crystal & space group & functional & E$_f$ [eV per atom] \\
\hline
BeGeSi$_{29}$N$_{40}$ & Pm & r2SCAN & -1.22 \\
NaRhSi & Pnma & r2SCAN & -0.50 \\